Compound, Symmetry, Case, Theory, Surface formation energy [J m-2]
UCo2B2, I4/mmm, "(103) surface, no spin", PBEsol, 2.4